- Cr2Mn4GeSiC2 (Amm2), double counting: fixed, bands: r2scan, kelvin: 600: r2SCAN+DMFT at 600 K with a fixed double counting, paramagnetic DMFT instantaneous local magnetic moment 2.41 μB